DFT results

With optPBE-vdW, we obtain for Ag₂Al₂Se₃S [C2, #5] an energy of mixing from AgAlSe2 and AgAlS2 in the I-42d structure of 3.138 meV/atom.